Computed values

LAK gives AlMgSi (No. 62) (remark: not checked against measurements) a product ρλ of resistivity and mean free path (constant mean free path, along a) of 42.3 ×10⁻¹⁶ Ω m², a product ρλ of resistivity and mean free path (constant mean free path, along b) of 10.2 ×10⁻¹⁶ Ω m², a product ρλ of resistivity and mean free path (constant mean free path, along c) of 13.4 ×10⁻¹⁶ Ω m² and a product ρλ of resistivity and mean free path (constant mean free path, averaged over directions) of 15.2 ×10⁻¹⁶ Ω m².

r2SCAN gives Y2Ni2Sn (Immm) (r2SCAN structure, axes a < b < c) a product ρλ of resistivity and mean free path (constant mean free path, along a) of 13.5 ×10⁻¹⁶ Ω m², a product ρλ of resistivity and mean free path (constant mean free path, along b) of 21.4 ×10⁻¹⁶ Ω m², a product ρλ of resistivity and mean free path (constant mean free path, along c) of 14.3 ×10⁻¹⁶ Ω m² and a product ρλ of resistivity and mean free path (constant mean free path, from the conductivity's mean over directions) of 15.7 ×10⁻¹⁶ Ω m².

r2SCAN predicts that MoSi2-type ZnTi$_2$ (r2SCAN structure) has a product ρλ of resistivity and mean free path (constant mean free path, along a) of 9.99 ×10⁻¹⁶ Ω m², a product ρλ of resistivity and mean free path (constant mean free path, along c) of 13.9 ×10⁻¹⁶ Ω m² and a product ρλ of resistivity and mean free path (constant mean free path, from the conductivity's mean over directions) of 11.0 ×10⁻¹⁶ Ω m².

LAK gives Ta$_2$N (No. 164) (r2SCAN structure) a product ρλ of resistivity and mean free path (constant mean free path, along a) of 11.5 ×10⁻¹⁶ Ω m², a product ρλ of resistivity and mean free path (constant mean free path, along c) of 7.23 ×10⁻¹⁶ Ω m² and a product ρλ of resistivity and mean free path (constant mean free path, from the conductivity's mean over directions) of 9.63 ×10⁻¹⁶ Ω m².

LAK predicts that β1-ZnNi (r2SCAN structure) has a product ρλ of resistivity and mean free path (constant mean free path, along a) of 14.2 ×10⁻¹⁶ Ω m², a product ρλ of resistivity and mean free path (constant mean free path, along c) of 6.22 ×10⁻¹⁶ Ω m² and a product ρλ of resistivity and mean free path (constant mean free path, from the conductivity's mean over directions) of 9.95 ×10⁻¹⁶ Ω m².

r2SCAN with spin–orbit coupling predicts that LaIn3 (Pm-3m) (r2SCAN structure) has a product ρλ of resistivity and mean free path (constant mean free path) of 12.6 ×10⁻¹⁶ Ω m².

PBEsol gives Zr$_2$Si (No. 140) (r2SCAN structure) a product ρλ of resistivity and mean free path (constant mean free path, along a) of 26.7 ×10⁻¹⁶ Ω m², a product ρλ of resistivity and mean free path (constant mean free path, along c) of 11.4 ×10⁻¹⁶ Ω m² and a product ρλ of resistivity and mean free path (constant mean free path, from the conductivity's mean over directions) of 18.5 ×10⁻¹⁶ Ω m².

HSE06 gives rock-salt TiC (Fm-3m) (remark: not checked against measurements) a product ρλ of resistivity and mean free path (constant mean free path) of 23.6 ×10⁻¹⁶ Ω m².

HSE06 gives Y3WB7 (Cmcm) (r2SCAN structure, axes a < c < b) a product ρλ of resistivity and mean free path (constant mean free path, along a) of 58.4 ×10⁻¹⁶ Ω m², a product ρλ of resistivity and mean free path (constant mean free path, along b) of 96.2 ×10⁻¹⁶ Ω m², a product ρλ of resistivity and mean free path (constant mean free path, along c) of 90.9 ×10⁻¹⁶ Ω m² and a product ρλ of resistivity and mean free path (constant mean free path, from the conductivity's mean over directions) of 77.9 ×10⁻¹⁶ Ω m².

HSE06 predicts that AgTe$_3$ (No. 229) (r2SCAN structure) (remark: without dispersion, so weakly bound layers or chains may lie too far apart; the lattice has imaginary phonons at 295 K in one or more functionals) has a product ρλ of resistivity and mean free path (constant mean free path) of 13.0 ×10⁻¹⁶ Ω m².

HSE06 gives CoTaSi (No. 62) (r2SCAN structure, axes b < a < c) a product ρλ of resistivity and mean free path (constant mean free path, along a) of 72.6 ×10⁻¹⁶ Ω m², a product ρλ of resistivity and mean free path (constant mean free path, along b) of 39.4 ×10⁻¹⁶ Ω m², a product ρλ of resistivity and mean free path (constant mean free path, along c) of 55.4 ×10⁻¹⁶ Ω m² and a product ρλ of resistivity and mean free path (constant mean free path, from the conductivity's mean over directions) of 52.4 ×10⁻¹⁶ Ω m².

r2SCAN predicts that Au$_2$YSi$_2$ (No. 139) (remark: not checked against measurements) has a product ρλ of resistivity and mean free path (constant mean free path, along a) of 18.2 ×10⁻¹⁶ Ω m², a product ρλ of resistivity and mean free path (constant mean free path, along c) of 15.5 ×10⁻¹⁶ Ω m² and a product ρλ of resistivity and mean free path (constant mean free path, averaged over directions) of 17.2 ×10⁻¹⁶ Ω m².

LAK predicts that Pt$_2$YB (No. 180) (r2SCAN structure) has a product ρλ of resistivity and mean free path (constant mean free path, along a) of 80.9 ×10⁻¹⁶ Ω m², a product ρλ of resistivity and mean free path (constant mean free path, along c) of 44.8 ×10⁻¹⁶ Ω m² and a product ρλ of resistivity and mean free path (constant mean free path, from the conductivity's mean over directions) of 63.8 ×10⁻¹⁶ Ω m².

LAK gives Cu3Au-type Rh$_3$Hf (r2SCAN structure) a product ρλ of resistivity and mean free path (constant mean free path) of 7.52 ×10⁻¹⁶ Ω m².

r2SCAN predicts that OsTiP (No. 189) (r2SCAN structure) has a product ρλ of resistivity and mean free path (constant mean free path, along a) of 27.5 ×10⁻¹⁶ Ω m², a product ρλ of resistivity and mean free path (constant mean free path, along c) of 8.01 ×10⁻¹⁶ Ω m² and a product ρλ of resistivity and mean free path (constant mean free path, from the conductivity's mean over directions) of 15.2 ×10⁻¹⁶ Ω m².

LAK predicts that Li3Tl (Fm-3m) (r2SCAN structure) has a product ρλ of resistivity and mean free path (constant mean free path) of 10.3 ×10⁻¹⁶ Ω m².